First-principles data

At the r²SCAN+rVV10 level, the reaction O-H* + V(NMe2)4 → O-V(NMe2)3* + HNMe2 (first ligand exchange) on hydroxylated m-HfO2(-111) with 2.3 terminal and 2.3 bridging OH groups per nm² (periodic surface cell, 1.31 nm²) shows a zero-point correction to the activation barrier (from the adsorbed state) of -0.08 eV, a zero-point correction to the transition-state energy (relative to the separated reactants) of -0.07 eV, a zero-point correction to the adsorption energy before reaction of 0.01 eV and a zero-point correction to the reaction energy (from the separated reactants to the separated products) of 0.00 eV.
According to r²SCAN+rVV10//rev-vdW-DF2, the reaction Ni(EtCp)2(g) + 1/2 Si2Cl6(g) + 1/2 H2(g) → NiSi(s) + 2 cyclo[C(CHCH3)CHCHCHCH](g) + 3 HCl(g) (remark: this method missed its lab check, putting depositions too far uphill) has an electronic reaction energy of 3.37 eV, a reaction free energy with each gas at 1 bar (200 °C) of 0.96 eV, a reaction free energy with each gas at 1 bar (300 °C) of 0.52 eV and a reaction free energy with each gas at 1 bar (400 °C) of 0.08 eV.
At the DFT-r2SCAN level, C interstitial near the nitrided SiO2/4H-SiC interface on the polar faces (1.8 Å into the amorphous SiO2 from interface 1, the Si face, (0001), of 4H-SiC against nitrided SiO2, bonded to 1 C + 1 H at charge +2, bonded to 1 C + 2 Si at charge -2) (remark: one site in one model; its rebonding leaves an atom further out short of a bond; the defect moves or rebonds away from this site; not converged with the cell's size; the same calculation in HSE06 missed its lab check) shows a transition level above valence band of 4H-SiC (+2/0) of 0.15 eV.
According to rev-vdW-DF2, a 4-atom Mo cluster on monolayer 1T-SnS2 (lowest form found, unreacted with the surface) (remark: the same calculation in r2SCAN+rVV10 missed its lab check; rests on an intact structure that is metastable against reacting with the surface; a cluster reacted with the surface in this method; the flat form isn't level) has a binding energy per atom against isolated adatoms (positive if bound) of -0.51 eV.